DFT results

[HSE06] Sb on Mo's site in free-standing monolayer 2H-MoTe2 (remark: such sites, shapes and spins missed their lab check): shortest Sb–Te bond length, charge state +2 = 2.88 Å, Sb Bader charge, charge state +2 = 0.70 e, shortest Sb–Te bond length, charge state +1 = 2.87 Å, Sb Bader charge, charge state +1 = 0.71 e, shortest Sb–Te bond length, charge state 0 = 2.87 Å, Sb Bader charge, charge state 0 = 0.73 e